Calculations on AsS2 (C2) (temperature: 300) with HSE06+D3 yield a highest principal lattice thermal conductivity at room temperature from the Peierls–Boltzmann equation with the HSE06 hybrid functional of 3.01 W/m·K, an orientation-averaged phonon thermal conductivity at room temperature excluding phonon-isotope scattering (BTE with the HSE06 hybrid functional) of 1.84 W/m·K, a proportion of heat-carrying phonon scattering due to 4-phonon interactions at room temperature (Peierls-Boltzmann equation, HSE06 hybrid functional) of 13.6 %, a HSE06 BTE mean free path Λ_50 at 50% thermal conductivity accumulation at room temperature of 17.7 nm, a lattice thermal conductivity κ_a at room temperature (Boltzmann transport, HSE06 hybrid functional) of 3.01 W/m·K and a κ_lat along the b axis at room temperature from the phonon Boltzmann equation in HSE06 of 2.00 W/m·K.
Calculations on Cu2BeSnS4 (I-4) (temperature: 300) with Boltzmann equation in r2SCAN yield an isotropic average of the lattice thermal conductivity at room temperature at the r2SCAN level of 6.7 W/m·K, a κ_lat along the lowest-conductivity axis (T = 300 K, BTE, r²SCAN) of 6.65 W/m·K, a ratio of largest to smallest principal lattice thermal conductivity at room temperature from the phonon Boltzmann equation at the r²SCAN level of 1.01, a mean relative phonon linewidth at room temperature (BTE, r2SCAN) of 2.40 % and a fractional contribution of intermode tunnelling to κ_ph at room temperature from the phonon Boltzmann equation in r2SCAN of 2.00 %.
Calculations on ScAs5O14 (Pnma, no. 62) with HSE yield a theoretical direct band gap of 4.65 eV.
With r2SCAN's bands with HSE06's correction to the gap (with spin-orbit coupling), we obtain for Cu2AlBSe4 (I-4, no. 82) (temperature: 900, carriers: electrons, doping: 19) a theoretical band gap with SOC of 2.61 eV.
With r²SCAN, we obtain for Nd11Au4In9 (Cmmm, no. 65) (remark: 4f moments left out) a net spin moment of 0.00 Bohr magnetons per atom.
Calculations on HfZn2Ga (P4/mmm, no. 123) with r2SCAN+rVV10 yield a net spin moment of 0.00 Bohr magnetons per atom.
Calculations on a (311)-oriented TaRuSb surface (F-43m, no. 216) with r²SCAN (remark: may be polar) yield a specific surface energy of 2.31 J/m².
With r²SCAN, we obtain for defect chalcopyrite HgAl2Te4 a r2SCAN phonon thermal conductivity in the a direction at room temperature from Boltzmann transport theory of 1.87 W/m·K, a κ_lat,b (300 K, BTE, r2SCAN) of 1.87 W/m·K, a κ_L along c at room temperature (r2SCAN-BTE) of 1.81 W/m·K, a phonon MFP at 50% of cumulative κ_L at room temperature from the Boltzmann transport equation with r2SCAN of 95.5 nm, an isotopically pure average lattice thermal conductivity at room temperature (r2SCAN, BTE) of 1.87 W/m·K and a proportion of heat-carrying phonon scattering due to four-phonon interactions in an r2SCAN BTE calculation at room temperature of 13.4 %.
With HSE, we obtain for Ti3GeO8 (C222) a highest principal lattice thermal conductivity at room temperature from the Peierls–Boltzmann equation with the HSE06 hybrid functional of 13.24 W/m·K.
With phonons at Γ and the response to a field (r2SCAN), we obtain for Mg6Se5S (C2/m, no. 12) a low-frequency dielectric constant used as input to AMSET of 17.2 and an effective POP energy of 40 meV.
Calculations on PtAu3 (R-3m, no. 166) with r²SCAN yield a bulk modulus K of 181 GPa.
With GGA-PBEsol, we obtain for Heusler ErAu2In (remark: 4f moments left out) a net spin moment of 0.00 Bohr magnetons per atom.
Calculations on Cs2AgAlCl6 (Fm-3m, no. 225) (carriers: both) with a model fitted to full electron-phonon transport (PBEsol, on bands fitted to HSE06's) yield a highest direction-averaged electron power factor (PF), modelled by a fit to full matrix elements of 1.3 μW/(cm K²).
Calculations on Zr2TiO6 (P42/mnm) with r²SCAN yield a shear modulus of 104 GPa and an elastic modulus (E) of 270 GPa.
Calculations on Y2RuO6 (P21/c, no. 14) with HSE yield a theoretical direct band gap of 1.35 eV.
Calculations on CaY2Te4 (P2/m, no. 10) with HSE yield a lattice thermal conductivity κ_a at room temperature (Boltzmann transport, HSE06 hybrid functional) of 3.28 W/m·K, a κ_lat along the b axis at room temperature from the phonon Boltzmann equation in HSE06 of 3.93 W/m·K, a lattice thermal cond. κ_latt ∥ c (T = 300 K, HSE06, Boltzmann eq.) of 2.31 W/m·K, a HSE06 BTE mean free path Λ_50 at 50% thermal conductivity accumulation at room temperature of 23.4 nm, an orientation-averaged phonon thermal conductivity at room temperature excluding phonon-isotope scattering (BTE with the HSE06 hybrid functional) of 3.10 W/m·K and a proportion of heat-carrying phonon scattering due to 4-phonon interactions at room temperature (Peierls-Boltzmann equation, HSE06 hybrid functional) of 7.3 %.